First-principles data

| Formula | System | Theory | Remark | Interlayer binding energy (in AbC AbC stacking) [meV/Å²] | Sliding barrier (out of AbC AbC stacking) [meV per unit cell] | Sliding barrier per area (out of AbC AbC stacking) [meV/Å²] | Sliding barrier (out of AbC BcA stacking) [meV per unit cell] | Peak interlayer shear stress (out of AbC AbC stacking) [MPa] |
|---|---|---|---|---|---|---|---|---|
| parallel bilayer of CdI2-type ZnI2 sliding from AbC AbC to AbC BcA stacking | anion positions in capital letters, lowest atomic plane first | rev-vdW-DF2 | not checked against measurements; sensitive to the choice of valence shells | 14.05 | 17.77 | 1.257 | 11.89 | 242 |